Compound & Symmetry & Method & Result \\
\hline
Y2H5Cl & R3m & r2SCAN+D4 & volume 12.1 Å³/atom \\
Sn$_4$InRb$_3$ & Cmcm & DFT-HSE06 & theoretical band gap 0.98 eV \\
NaB2PO6 & P21 & DFT-r2SCAN & density 2.93 g/cm³; cohesive energy 5.81 eV/atom \\
Ti3Re4Si2 & P-6 & DFT-r2SCAN & net magnetic moment 0.04 μB/atom \\